DFT results

crystal & space group & method & cell volume per atom [Å3/atom] \\
\hline
cubic perovskite ThTaN3 & - & r2SCAN & 13.2 \\
monoclinic LiNi2O4 & P2/m & r2SCAN & 9.4 \\